Relaxed structures from a DFT study of Os on Al's site at the 1/2⟨110⟩ 60° dislocation in Al (Fm-3m)

They can include metastable forms and reference structures, such as a clean host or a free molecule. Learned potentials proposed many of the starting structures, and made any amorphous part.

The defect in the dipole's cell (Al629Os), relaxed in PBEsol with the first 420 atoms held:
630
Lattice="43.3893 0 -0.7098 1.2841 27.7781 0.7352 0 0 8.5178" pbc="T T T"
Al 42.283 10.453 -0.291
Al 39.009 12.646 -0.262
Al 27.617 3.15 -0.191
Al 22.583 3.271 -0.233
Al 24.313 5.518 -0.17
Al 40.767 8.048 -0.192
Al 37.442 10.248 -0.186
Al 36.067 0.99 -0.058
Al 32.639 3.179 -0.118
Al 37.671 3.33 -0.068
Al 29.294 5.449 -0.14
Al 34.268 5.519 -0.109
Al 39.254 5.678 -0.104
Al 26.018 7.792 -0.125
Al 30.944 7.769 -0.119
Al 21.109 7.94 -0.125
Al 35.867 7.873 -0.133
Al 41.154 1.187 -0.003
Al 42.734 3.523 -0.03
Al 2.209 8.272 0.344
Al 3.698 10.674 0.251
Al 0.896 5.864 0.652
Al 2.873 1.386 0.794
Al 4.491 3.717 0.83
Al 39.265 24.295 0.781
Al 44.328 24.488 0.819
Al 40.845 26.63 0.753
Al 41.233 19.77 0.943
Al 42.745 22.14 0.854
Al 8.019 1.49 0.991
Al 42.991 15.171 1.014
Al 39.718 17.365 1.043
Al 18.273 1.177 1.109
Al 13.153 1.408 1.09
Al 9.747 3.768 1.118
Al 6.125 5.994 1.135
Al 41.42 12.756 1.096
Al 38.171 14.949 1.142
Al 25.104 3.194 1.203
Al 20.053 3.373 1.179
Al 14.944 3.61 1.175
Al 21.814 5.596 1.242
Al 43.195 8.152 1.166
Al 39.868 10.345 1.187
Al 36.594 12.546 1.214
Al 33.527 0.907 1.316
Al 30.129 3.143 1.265
Al 35.153 3.246 1.332
Al 26.805 5.466 1.262
Al 31.78 5.468 1.298
Al 36.758 5.592 1.316
Al 16.768 5.804 1.251
Al 41.759 5.77 1.322
Al 11.492 6.012 1.274
Al 28.48 7.762 1.299
Al 33.406 7.808 1.298
Al 23.559 7.853 1.292
Al 18.676 8.045 1.302
Al 38.322 7.954 1.264
Al 13.914 8.303 1.338
Al 35.008 10.167 1.269
Al 38.609 1.086 1.392
Al 40.196 3.424 1.367
Al 9.278 8.399 1.398
Al 15.6 10.571 1.396
Al 17.28 12.84 1.433
Al 10.841 10.766 1.463
Al 12.485 13.056 1.479
Al 14.131 15.335 1.505
Al 9.285 15.421 1.545
Al 2.543 26.828 1.519
Al 4.59 8.361 1.597
Al 6.091 10.733 1.584
Al 7.673 13.087 1.55
Al 4.438 15.35 1.617
Al 1.169 17.57 1.647
Al 6.042 17.709 1.586
Al 10.927 17.733 1.557
Al 2.744 19.945 1.594
Al 12.593 20.028 1.586
Al 7.667 20.05 1.58
Al 4.342 22.299 1.57
Al 14.298 22.302 1.631
Al 9.317 22.37 1.6
Al 5.97 24.639 1.578
Al 7.621 26.969 1.622
Al 2.851 12.971 1.67
Al 16.026 24.549 1.694
Al 10.992 24.67 1.651
Al 12.698 26.944 1.728
Al 1.298 10.569 1.763
Al 17.784 26.762 1.766
Al 1.9 3.621 2.147
Al 38.295 26.529 2.14
Al 0.314 1.288 2.159
Al 3.465 5.945 2.217
Al 41.802 24.394 2.223
Al 43.389 26.731 2.198
Al 5.437 1.463 2.298
Al 43.678 19.864 2.326
Al 40.24 22.048 2.268
Al 7.12 3.751 2.441
Al 43.83 12.869 2.449
Al 42.132 17.473 2.403
Al 38.805 19.665 2.425
Al 15.714 1.298 2.523
Al 10.59 1.477 2.476
Al 42.283 10.453 2.548
Al 40.58 15.061 2.495
Al 27.617 3.15 2.649
Al 22.583 3.271 2.606
Al 17.508 3.488 2.596
Al 12.357 3.721 2.583
Al 40.767 8.048 2.648
Al 39.009 12.646 2.577
Al 32.639 3.179 2.722
Al 29.294 5.449 2.7
Al 24.312 5.518 2.669
Al 34.268 5.519 2.73
Al 19.304 5.694 2.663
Al 39.254 5.678 2.736
Al 14.176 5.92 2.684
Al 8.78 6.023 2.666
Al 26.018 7.792 2.714
Al 30.943 7.769 2.72
Al 21.109 7.94 2.714
Al 35.867 7.873 2.706
Al 16.274 8.166 2.736
Al 37.442 10.248 2.653
Al 36.067 0.99 2.781
Al 41.154 1.187 2.837
Al 37.671 3.33 2.771
Al 42.734 3.523 2.809
Al 11.592 8.408 2.785
Al 17.988 10.436 2.791
Al 13.221 10.698 2.846
Al 6.946 8.365 2.88
Al 8.466 10.761 2.934
Al 14.886 12.964 2.875
Al 10.078 13.096 2.929
Al 11.711 15.399 2.942
Al 5.264 13.044 3.023
Al 6.861 15.402 2.995
Al 3.602 17.651 3.031
Al 8.484 17.739 2.988
Al 13.367 17.689 2.969
Al 5.204 20.01 3.003
Al 15.051 19.967 3.008
Al 10.131 20.057 3.002
Al 1.852 22.226 2.984
Al 6.83 22.35 3.002
Al 11.806 22.353 3.037
Al 3.457 24.572 2.968
Al 8.481 24.676 3.034
Al 5.082 26.911 2.983
Al 3.698 10.674 3.091
Al 2.017 15.271 3.087
Al 13.506 24.626 3.097
Al 10.161 26.978 3.105
Al 2.209 8.272 3.184
Al 15.237 26.868 3.173
Al 0.896 5.864 3.491
Al 2.873 1.386 3.633
Al 39.265 24.295 3.62
Al 40.845 26.63 3.592
Al 4.491 3.717 3.669
Al 42.745 22.14 3.694
Al 44.328 24.488 3.658
Al 8.019 1.49 3.83
Al 41.233 19.77 3.782
Al 18.273 1.177 3.948
Al 13.153 1.408 3.929
Al 41.42 12.756 3.935
Al 42.991 15.171 3.853
Al 39.718 17.365 3.882
Al 25.104 3.194 4.042
Al 20.053 3.373 4.018
Al 14.944 3.61 4.014
Al 9.747 3.768 3.958
Al 6.125 5.994 3.974
Al 43.195 8.152 4.005
Al 39.868 10.345 4.027
Al 38.171 14.949 3.981
Al 30.129 3.143 4.105
Al 26.805 5.466 4.102
Al 31.78 5.468 4.137
Al 21.814 5.596 4.082
Al 16.768 5.804 4.09
Al 11.492 6.012 4.114
Al 28.48 7.762 4.138
Al 33.406 7.808 4.137
Al 23.559 7.853 4.131
Al 18.676 8.045 4.142
Al 38.322 7.954 4.104
Al 35.008 10.167 4.108
Al 36.594 12.546 4.053
Al 33.527 0.907 4.155
Al 38.609 1.086 4.231
Al 35.153 3.246 4.171
Al 40.196 3.424 4.206
Al 36.758 5.592 4.155
Al 41.759 5.77 4.161
Al 13.914 8.303 4.177
Al 9.278 8.399 4.238
Al 15.6 10.571 4.235
Al 10.841 10.766 4.302
Al 17.28 12.84 4.272
Al 12.485 13.056 4.318
Al 14.131 15.335 4.344
Al 4.59 8.361 4.436
Al 6.091 10.733 4.423
Al 7.673 13.087 4.389
Al 9.285 15.421 4.384
Al 6.042 17.709 4.425
Al 10.927 17.733 4.397
Al 2.744 19.945 4.433
Al 12.593 20.028 4.425
Al 7.667 20.05 4.419
Al 4.342 22.299 4.409
Al 9.317 22.37 4.44
Al 5.97 24.639 4.417
Al 2.543 26.828 4.358
Al 2.851 12.971 4.509
Al 4.438 15.35 4.456
Al 1.169 17.57 4.487
Al 14.298 22.302 4.47
Al 16.026 24.549 4.533
Al 10.992 24.67 4.49
Al 7.621 26.969 4.461
Al 1.298 10.569 4.602
Al 17.784 26.762 4.605
Al 12.698 26.944 4.567
Al 0.314 1.288 4.998
Al 1.9 3.621 4.986
Al 38.295 26.529 4.98
Al 43.389 26.731 5.037
Al 5.437 1.463 5.137
Al 3.465 5.945 5.056
Al 40.24 22.048 5.107
Al 41.802 24.394 5.062
Al 42.132 17.473 5.243
Al 43.678 19.864 5.165
Al 10.59 1.477 5.316
Al 7.12 3.751 5.281
Al 43.83 12.869 5.289
Al 40.58 15.061 5.334
Al 38.805 19.665 5.265
Al 15.714 1.298 5.362
Al 22.583 3.271 5.445
Al 17.508 3.488 5.436
Al 12.357 3.721 5.422
Al 42.283 10.453 5.387
Al 39.009 12.646 5.417
Al 27.617 3.15 5.488
Al 29.294 5.449 5.539
Al 24.312 5.518 5.508
Al 19.304 5.694 5.502
Al 14.176 5.92 5.523
Al 8.78 6.023 5.506
Al 35.867 7.873 5.545
Al 40.767 8.048 5.487
Al 37.442 10.248 5.493
Al 36.067 0.99 5.62
Al 32.639 3.179 5.561
Al 37.671 3.33 5.61
Al 42.734 3.523 5.648
Al 34.268 5.519 5.57
Al 39.254 5.678 5.575
Al 26.018 7.792 5.553
Al 30.944 7.769 5.56
Al 21.109 7.94 5.553
Al 16.274 8.166 5.576
Al 11.592 8.408 5.624
Al 17.988 10.436 5.63
Al 41.154 1.187 5.676
Al 6.946 8.365 5.72
Al 13.221 10.698 5.685
Al 14.886 12.964 5.714
Al 8.466 10.761 5.773
Al 10.078 13.096 5.768
Al 6.861 15.402 5.835
Al 11.711 15.399 5.781
Al 8.484 17.739 5.827
Al 13.367 17.689 5.809
Al 5.204 20.01 5.842
Al 15.051 19.967 5.847
Al 10.131 20.057 5.841
Al 1.852 22.226 5.823
Al 6.83 22.35 5.841
Al 3.457 24.572 5.807
Al 5.082 26.911 5.823
Al 3.698 10.674 5.93
Al 5.264 13.044 5.863
Al 2.017 15.271 5.926
Al 3.602 17.651 5.871
Al 11.806 22.353 5.877
Al 13.506 24.626 5.936
Al 8.481 24.676 5.873
Al 10.161 26.978 5.945
Al 2.209 8.272 6.023
Al 15.237 26.868 6.012
Al 0.896 5.864 6.33
Al 40.845 26.63 6.432
Al 2.873 1.386 6.472
Al 4.491 3.717 6.508
Al 42.745 22.14 6.533
Al 39.265 24.295 6.459
Al 44.328 24.488 6.497
Al 41.233 19.77 6.622
Al 8.019 1.49 6.669
Al 42.991 15.171 6.692
Al 39.718 17.365 6.722
Al 18.273 1.177 6.787
Al 13.153 1.408 6.769
Al 9.747 3.768 6.797
Al 6.125 5.994 6.814
Al 43.195 8.152 6.845
Al 41.42 12.756 6.775
Al 38.171 14.949 6.82
Al 30.129 3.143 6.944
Al 25.104 3.194 6.882
Al 20.053 3.373 6.858
Al 14.944 3.61 6.853
Al 26.805 5.466 6.941
Al 21.814 5.596 6.921
Al 16.768 5.804 6.929
Al 38.322 7.954 6.943
Al 35.008 10.167 6.948
Al 39.868 10.345 6.866
Al 36.594 12.546 6.893
Al 33.527 0.907 6.995
Al 35.153 3.246 7.01
Al 40.196 3.424 7.046
Al 31.78 5.468 6.976
Al 36.758 5.592 6.995
Al 41.759 5.77 7
Al 11.493 6.012 6.953
Al 28.48 7.762 6.977
Al 33.406 7.808 6.976
Al 23.559 7.853 6.971
Al 18.676 8.045 6.981
Al 13.914 8.303 7.016
Al 38.609 1.086 7.071
Al 9.278 8.399 7.077
Al 15.6 10.571 7.074
Al 10.841 10.766 7.142
Al 17.28 12.84 7.112
Al 7.673 13.087 7.228
Al 12.485 13.056 7.157
Al 14.131 15.335 7.183
Al 9.285 15.421 7.223
Al 10.927 17.733 7.236
Al 4.342 22.299 7.248
Al 2.543 26.828 7.197
Al 4.59 8.361 7.275
Al 6.091 10.733 7.262
Al 2.851 12.971 7.348
Al 4.438 15.35 7.295
Al 1.169 17.57 7.326
Al 6.042 17.709 7.265
Al 2.744 19.945 7.273
Al 12.593 20.028 7.264
Al 7.667 20.05 7.258
Al 14.298 22.302 7.31
Al 9.317 22.37 7.279
Al 5.97 24.639 7.256
Al 10.992 24.67 7.33
Al 7.621 26.969 7.301
Al 1.298 10.569 7.442
Al 16.026 24.549 7.372
Al 17.784 26.762 7.445
Al 12.698 26.944 7.406
Al 0.314 1.288 7.838
Al 1.9 3.621 7.826
Al 38.295 26.529 7.819
Al 3.465 5.945 7.895
Al 40.24 22.048 7.947
Al 41.802 24.394 7.901
Al 43.389 26.731 7.876
Al 5.437 1.463 7.977
Al 43.678 19.864 8.005
Al 7.12 3.751 8.12
Al 43.83 12.869 8.128
Al 42.132 17.473 8.082
Al 38.805 19.665 8.104
Al 15.714 1.298 8.202
Al 10.59 1.477 8.155
Al 40.58 15.061 8.174
Al 17.508 3.488 8.275
Al 12.357 3.721 8.262
Al 19.304 5.694 8.341
Al 8.78 6.023 8.345
Al 14.176 5.92 8.362
Al 16.274 8.166 8.415
Al 11.592 8.408 8.464
Al 17.988 10.436 8.47
Al 13.221 10.698 8.524
Al 6.946 8.365 8.559
Al 8.466 10.761 8.613
Al 14.886 12.964 8.553
Al 10.078 13.096 8.607
Al 11.711 15.399 8.621
Al 13.367 17.689 8.648
Al 3.457 24.572 8.647
Al 5.264 13.044 8.702
Al 6.861 15.402 8.674
Al 3.602 17.651 8.71
Al 8.484 17.739 8.667
Al 5.204 20.01 8.681
Al 15.051 19.967 8.687
Al 10.131 20.057 8.68
Al 1.852 22.226 8.663
Al 6.83 22.35 8.681
Al 11.806 22.353 8.716
Al 8.481 24.676 8.713
Al 5.082 26.911 8.662
Al 2.017 15.271 8.766
Al 13.506 24.626 8.776
Al 10.161 26.978 8.784
Al 15.237 26.868 8.852
Al 25.916 0.868 -0.266
Al 20.83 1.06 -0.306
Al 30.977 0.845 -0.153
Al 34.174 12.466 -0.157
Al 27.682 10.087 -0.1
Al 32.569 10.109 -0.125
Al 22.815 10.218 -0.081
Al 29.324 12.398 -0.087
Al 30.953 14.722 -0.091
Al 24.491 12.495 -0.046
Al 26.137 14.813 -0.023
Al 28.822 23.985 0.319
Al 23.646 24.224 0.294
Al 32.516 21.827 0.396
Al 25.468 26.389 0.37
Al 30.568 26.306 0.486
Al 34.119 24.108 0.655
Al 35.738 26.435 0.672
Al 37.715 21.956 0.815
Al 23.383 0.943 1.129
Al 36.394 19.551 1.108
Al 28.444 0.832 1.203
Al 34.91 17.15 1.209
Al 25.244 10.131 1.332
Al 30.125 10.083 1.312
Al 31.746 12.419 1.307
Al 33.352 14.773 1.275
Al 30.12 17.082 1.34
Al 20.392 10.317 1.353
Al 26.903 12.422 1.352
Al 22.073 12.591 1.391
Al 28.54 14.722 1.362
Al 23.722 14.851 1.426
Al 27.023 19.303 1.431
Al 31.623 19.449 1.404
Al 18.943 15.119 1.469
Al 25.373 17.087 1.476
Al 20.634 17.4 1.507
Al 15.805 17.612 1.541
Al 22.378 19.677 1.555
Al 17.509 19.882 1.585
Al 29.803 21.763 1.617
Al 24.436 21.883 1.595
Al 19.297 22.127 1.641
Al 26.256 24.051 1.721
Al 21.096 24.341 1.703
Al 28.014 26.321 1.823
Al 22.901 26.525 1.777
Al 31.475 24.046 1.895
Al 33.161 26.352 2.021
Al 35.149 21.873 2.109
Al 36.709 24.2 2.158
Al 20.829 1.062 2.533
Al 37.313 17.251 2.535
Al 25.914 0.862 2.574
Al 35.762 14.849 2.627
Al 30.981 0.845 2.686
Al 27.684 10.092 2.743
Al 32.568 10.11 2.714
Al 34.174 12.468 2.681
Al 30.938 14.747 2.745
Al 32.502 17.087 2.705
Al 33.996 19.457 2.689
Al 22.812 10.211 2.76
Al 29.324 12.405 2.754
Al 24.484 12.485 2.795
Al 19.675 12.715 2.833
Al 26.133 14.748 2.825
Al 27.76 17.045 2.841
Al 21.335 14.994 2.871
Al 16.546 15.237 2.908
Al 23.009 17.264 2.907
Al 18.23 17.512 2.948
Al 29.273 19.412 2.897
Al 24.76 19.51 2.946
Al 19.959 19.781 2.995
Al 27.088 21.687 2.986
Al 21.838 22.025 3.048
Al 16.791 22.224 3.058
Al 23.67 24.205 3.123
Al 18.554 24.449 3.121
Al 32.484 21.819 3.226
Al 28.823 24.003 3.159
Al 25.468 26.384 3.215
Al 20.337 26.649 3.19
Al 30.572 26.3 3.326
Al 34.117 24.101 3.495
Al 35.731 26.432 3.51
Al 37.718 21.953 3.653
Al 36.394 19.546 3.945
Al 28.444 0.829 4.041
Al 23.383 0.943 3.971
Al 34.909 17.147 4.039
Al 31.748 12.418 4.14
Al 33.349 14.774 4.112
Al 25.245 10.129 4.171
Al 30.124 10.081 4.151
Al 20.392 10.318 4.192
Al 26.903 12.416 4.202
Al 22.073 12.591 4.236
Al 28.543 14.716 4.213
Al 30.113 17.08 4.221
Al 31.626 19.443 4.25
Al 23.722 14.85 4.27
Al 18.944 15.12 4.31
Al 25.378 17.089 4.276
Al 20.636 17.402 4.354
Al 15.803 17.612 4.381
Al 27.013 19.334 4.404
Al 22.378 19.678 4.407
Al 17.509 19.882 4.425
Al 24.416 21.892 4.448
Al 29.797 21.769 4.459
Al 19.3 22.126 4.473
Al 21.092 24.345 4.537
Al 26.258 24.034 4.568
Al 22.901 26.528 4.608
Al 31.467 24.032 4.741
Al 28.014 26.31 4.667
Al 35.164 21.87 4.942
Al 33.159 26.348 4.857
Al 36.715 24.199 4.997
Al 25.916 0.863 5.416
Al 20.831 1.06 5.373
Al 37.311 17.252 5.372
Al 30.975 0.84 5.523
Al 34.174 12.467 5.52
Al 35.763 14.849 5.467
Al 32.528 17.076 5.539
Al 34.008 19.45 5.522
Al 27.683 10.084 5.584
Al 32.57 10.109 5.552
Al 22.816 10.216 5.599
Al 29.324 12.393 5.597
Al 24.492 12.491 5.638
Al 30.951 14.722 5.585
Al 19.677 12.719 5.673
Al 26.139 14.805 5.669
Al 21.342 15.005 5.713
Al 16.542 15.235 5.747
Al 27.777 17.097 5.726
Al 23.052 17.291 5.746
Al 18.227 17.51 5.789
Al 29.276 19.471 5.806
Al 24.779 19.586 5.844
Al 19.953 19.779 5.836
Al 27.059 21.647 5.89
Al 21.798 22.04 5.884
Al 16.793 22.223 5.897
Al 28.809 23.968 6.01
Al 23.64 24.231 5.954
Al 18.551 24.451 5.96
Al 20.334 26.652 6.028
Al 32.568 21.828 6.062
Al 25.474 26.379 6.056
Al 30.563 26.297 6.159
Al 34.14 24.116 6.329
Al 35.744 26.439 6.348
Al 37.716 21.955 6.494
Al 23.381 0.945 6.808
Al 36.395 19.551 6.785
Al 28.44 0.827 6.882
Al 34.912 17.146 6.884
Al 25.247 10.133 7.008
Al 30.128 10.076 6.991
Al 20.393 10.32 7.032
Al 26.904 12.448 7.036
Al 31.75 12.417 6.984
Al 33.361 14.768 6.953
Al 30.192 17.027 7.032
Al 22.078 12.602 7.073
Al 28.542 14.749 7.05
Al 23.735 14.874 7.106
Al 18.945 15.124 7.148
Al 25.416 17.196 7.136
Al 31.643 19.441 7.081
Al 20.654 17.406 7.189
Al 15.801 17.611 7.22
Os 27.031 19.294 7.166
Al 22.383 19.692 7.241
Al 17.506 19.881 7.265
Al 29.997 21.837 7.314
Al 24.301 21.949 7.297
Al 19.294 22.129 7.316
Al 26.245 24.006 7.399
Al 21.08 24.352 7.38
Al 28.008 26.296 7.503
Al 22.897 26.527 7.451
Al 31.539 24.09 7.582
Al 33.183 26.369 7.698
Al 35.148 21.873 7.786
Al 36.707 24.199 7.837
Al 37.312 17.252 8.212
Al 35.764 14.85 8.308
Al 32.533 17.075 8.39
Al 34.002 19.459 8.368
Al 19.676 12.719 8.511
Al 21.34 15.004 8.545
Al 27.781 17.091 8.477
Al 29.28 19.469 8.505
Al 16.542 15.235 8.586
Al 23.048 17.289 8.584
Al 18.227 17.509 8.623
Al 24.788 19.562 8.576
Al 27.06 21.636 8.609
Al 19.952 19.779 8.673
Al 21.8 22.036 8.736
Al 16.792 22.223 8.737
Al 18.552 24.45 8.8
Al 20.335 26.65 8.87
